DFT results

compound & space group & functional & remark & energy of mixing from Pd4GeSi and Pd4ZrSi in the P-6 structure [meV/atom] \\
\hline
Pd12ZrGe2Si3 & P-6 & PET-OMAD-S (machine-learned potential) & doubtful: the cell and its end members may not have kept one structure & 2.948 \\